Simulation summary

When NbMoSe3Te [P3m1, #156] is calculated with rev-vdW-DF2, the formation energy per atom is -0.65 eV/atom. We ran DFT (PBE) on Ti2MoN3 [P-3m1] (remark: doubtful: it includes the strain energy of another functional's geometry) and found that its formation energy per atom is -1.25 eV/atom. We ran MACE-MPA-0+D3(BJ) (machine-learned potential) on ZnAl2SnO6 [P-3m1, #164] and found that its formation energy per atom is -2.33 eV/atom. We ran DFT (PBE) on LiGaSe2 [Ibam] and found that its formation energy per atom is -0.84 eV/atom. When CoPtAl2 [P4/mmm, #123] is calculated with DFT (PBE), the formation energy per atom is -0.74 eV/atom. When CaOsO2Te [P4/mmm, #123] is calculated with RPBE (remark: doubtful: it includes the strain energy of another functional's geometry), the formation energy per atom is -0.70 eV/atom. When PdNi3GeSi3 [Pm] is calculated with PET-OMat-S (machine-learned potential), the formation energy per atom is -0.42 eV/atom. When Rb2HCl [P4/mbm] is calculated with DFT (PBEsol) (remark: doubtful: it includes the strain energy of another functional's geometry), the formation energy per atom is -1.03 eV/atom.